Calculated properties

Bi2 Cs1 F8 Rb1 [No. 10] was studied in PBE0@PBE (remark: doubtful: the k-points may have missed a band edge, or a crossing of bands), where its calculated bandgap energy equals 6.86 eV.
Within WC, C3 Ti2 V1 [No. 71] is found to have a calculated bandgap energy of 0.00 eV.